Task: estimate the r2SCAN+D4 result for the (0001) rhombohedral Bi surface (film thickness 15.5 Å).
Answer: surface formation energy 0.27 J m⁻²
In the lab, Bi (phase not stated) shows a mean surface energy of 0.5 J/m² (513 K).